DFT results

Compound	Theory	Minimum interfacial distance [Å]	Interfacial dipole [eV]
Pmmn Ag3Sn(100) on Fm-3m ZrO2(111)	r2SCAN+rVV10	2.45	0.322